r²SCAN run on (110) B2 MnZn surface (space group Pm-3m, cubic) finished: work function Φ = 4.57 eV
vdW-DF-cx run on Si2Te (space group R-3m, rhombohedral) finished: calculated band gap = 0.00 eV
HSE06+D3 run on kyawthuite (BiSbO4) (space group C2/c) finished: total magnetic moment per atom = 0.00 μB/atom
r2SCAN+rVV10 run on CuInSeS (space group I2_12_12_1, orthorhombic) finished: lattice thermal conductivity along the a axis at 300 K from the Boltzmann transport equation with r2SCAN = 7.03 W m-1 K-1, b-axis lattice thermal conductivity at 300 K from the Boltzmann transport equation with r2SCAN = 6.86 W m-1 K-1, lattice thermal conductivity κ_L in the c direction at 300 K from the phonon BTE with the r2SCAN functional = 6.46 W m-1 K-1, κ-weighted median phonon MFP (r2SCAN, BTE, 300 K) = 199.5 nm, mean κ_lat at 300 K with no phonon–isotope scattering (r2SCAN phonon BTE) = 6.83 W m-1 K-1, four-phonon (4ph) share of scattering among the phonons responsible for heat transport at 300 K from the Peierls–Boltzmann equation in r2SCAN = 18.7 %